When CdSnTe₂ [No. 156] (biaxial ε∥ = +1.5%, (0001) plane) is calculated with r²SCAN+rVV10, the strain energy is 2.790 meV per atom and the average in-plane normal stress (+ tensile, − compressive) is 0.803 GPa.

When eta-AuSn4 [Ccce] (-0.8% biaxial strain in the (010) plane) is calculated with SevenNet-l3i5 (machine-learned potential), the strain energy is 0.293 meV per atom and the average in-plane normal stress (+ tensile, − compressive) is -0.223 GPa.

We ran DFT-PBEsol on PtK₂Se₂ [No. 71] (applied [100]–[010] shear of +0.75%) and found that its strain energy is 0.086 meV per atom and its shear stress τ is 0.138 GPa.

We ran PET-MAD-S 1.6 (machine-learned potential) on Zn₃Be₃S₅Se [No. 156] (biaxial ε∥ = -1%, (0001) plane) and found that its strain energy is 1.906 meV per atom and its average in-plane normal stress (+ tensile, − compressive) is -1.768 GPa.

We ran PET-OMat-S (machine-learned potential) on wurtzite silicon carbide (+1.6% uniaxial deformation along [11̄00]) and found that its strain energy is 3.896 meV per atom and its σ_uniaxial (tensile > 0) is 7.351 GPa.

When Mg₂SrN₂ [No. 164] (-0.75% uniaxial deformation along [11̄00]) is calculated with DFT-PBEsol, the strain energy is 0.478 meV per atom and the σ_uniaxial (tensile > 0) is -1.266 GPa.

We ran DFT-PBEsol on delafossite CuGaO2 [R-3m] (+1.6% uniaxial strain along [0001], other dimensions held) and found that its strain energy is 3.985 meV per atom and its σ_uniaxial (tensile > 0) is 7.560 GPa.

When Zn5S2Se2Te [R3m] (-1.5% biaxial strain in the (10-10) plane) is calculated with DFT-PBEsol, the strain energy is 3.726 meV per atom and the average in-plane normal stress (+ tensile, − compressive) is -1.816 GPa.